Computed values

Calculations on MgTiN₂ (P2/c) with r²SCAN yield an enthalpy of formation of -1.6 eV/atom. Calculations on BiGeSbO₆ (P312) with r²SCAN yield an enthalpy of formation of -1.6 eV/atom. Calculations on X2-scandium oxyorthosilicate (C2/c) with r2SCAN+rVV10 yield an enthalpy of formation of -3.6 eV/atom. Calculations on BaCr₂O₄ (Pmmn) with r²SCAN yield an enthalpy of formation of -2.6 eV/atom.